hexagonal Ti3V2As3 (10-12) in P6_3/mcm, No. 193 by r2SCAN+rVV10 => surface energy 1.6 J/m2
trigonal SbS2 (0001) in P-3m1, No. 164 by r2SCAN+rVV10 => surface energy 0.2 J/m2
tetragonal KPtGa6 (001) in P4/nbm, No. 125, another cut by r2SCAN => surface energy 0.5 J/m2
rhombohedral KBa7Sb3Te3 (01-12) in R3, No. 146 by r2SCAN+rVV10 (remark: may be polar) => surface energy 0.6 J/m2
FeCr2S4 in C2/m, (40-1) surface by r2SCAN => surface energy 0.7 J/m2
monoclinic AgCO2 (silver(I) oxalate) in P2_1/c, No. 14, (11-2) surface plane by r2SCAN => surface energy 0.5 J/m2
CsLaTi2O6 in Pm-3m, (110) surface by r2SCAN+rVV10 => surface energy 0.9 J/m2
B33 ZrAl (130) by r2SCAN => surface energy 1.9 J/m2
cubic Sc2WAl3 (311) in P4_332, No. 212 by r2SCAN => surface energy 1.6 J/m2
rhombohedral ordered GeTe0.5Se0.5 (10-14) in R3m, No. 160 by r2SCAN => surface energy 0.2 J/m2
cubic Ta2O5 (tantalum(V) oxide) in Fm-3m, No. 225, (221) surface plane by r2SCAN => surface energy 0.8 J/m2
orthorhombic Ba2PdH4 (001) in Pnma, No. 62 by r2SCAN+rVV10 => surface energy 0.7 J/m2
hexagonal Zr5Ir3C (11-22) in P6_3/mcm, No. 193 by r2SCAN => surface energy 1.8 J/m2
Ni4Zn2AlGe in I4/mmm, (110) surface, no spin by r2SCAN => surface energy 1.4 J/m2
orthorhombic ScNi3 (102) in Pmc2_1, No. 26 by r2SCAN => surface energy 2.1 J/m2
orthorhombic Cu4CdZnGe2O8 (100) in Pbcm, No. 57 by r2SCAN => surface energy 0.7 J/m2
cubic NiGa2 (321) in Im-3m, No. 229, no spin by r2SCAN => surface energy 1.2 J/m2
rhombohedral CaGdO2 (10-14) in R-3m, No. 166 by r2SCAN => surface energy 0.8 J/m2
orthorhombic ordered In0.5Ga0.5F2 (001) in Pnma, No. 62 by r2SCAN => surface energy 0.2 J/m2
orthorhombic Ac2Au (112) in Pnma, No. 62 by r2SCAN => surface energy 0.7 J/m2
triclinic Mg11InSe8S4 (01-1) in P1, No. 1 by r2SCAN (remark: may be polar) => surface energy 0.7 J/m2
cubic Ta3Cr3N (311) in Fd-3m, No. 227 by r2SCAN => surface energy 3.1 J/m2
orthorhombic MgTa2N4 (130) in Cmcm, No. 63 by r2SCAN => surface energy 1.5 J/m2
trigonal Nb3Te2I6 (0001) in P3m1, No. 156 by r2SCAN+D4 => surface energy 0.1 J/m2
tetragonal LaNi2SbP (111) in P4/nmm, No. 129, no spin by r2SCAN => surface energy 1.1 J/m2
Y4Ge3 in I-43d, (411) surface by r2SCAN => surface energy 1.4 J/m2
hexagonal HfCo2 (11-21) in P6_3/mmc, No. 194 by r2SCAN => surface energy 2.5 J/m2
orthorhombic ordered In0.5Al0.5P (010) in Pna2_1, No. 33 by r2SCAN+rVV10 => surface energy 0.9 J/m2
SrSnAs2 in C2/c, (10-1) surface by r2SCAN+rVV10 (remark: may be polar) => surface energy 0.7 J/m2
α-aluminium oxide (10-17) by r2SCAN => surface energy 2.2 J/m2; vs expt.: Al2O3 (R-3c): mean surface energy 1 J/m² (from equilibrium with liquid nickel, sessile drop)
trigonal Ba3Si6O9N4 (10-10) in P3, No. 143 by r2SCAN => surface energy 1.4 J/m2
monoclinic ordered Ba0.5Ca0.5O2 (010) in P2_1/c, No. 14 by r2SCAN => surface energy 0.6 J/m2